Simulation summary

crystal; symmetry; method; formation energy [eV atom⁻¹]
TlGaO2; Ima2; r2SCAN+rVV10; -1.60
PdSnSe; Pca21, No. 29; r²SCAN; -0.52
tetragonal TlInTe2; I4/mcm; r2SCAN+rVV10; -0.48
GeWO4; Cmmm, No. 65; r2SCAN+U; -1.95
La3Mg; P4/mmm, No. 123; r²SCAN; -0.05
SiSF8; P-4, No. 81; HSE06+D3; -2.46
LiAsSe2; Pm, No. 6; r2SCAN+rVV10; -0.64
CuHg3O4; P21/c; r2SCAN+U; -0.51
LaRu2Be6; Cmmm, No. 65; PBEsol; -0.13
Ag2Sn2Si3As6; I-42m, No. 121; r²SCAN; -0.08
Na4Tl4Al6Si6O24BrF; P23; r²SCAN; -2.75
Na3AgMgTeO6; C2, No. 5; r²SCAN; -1.69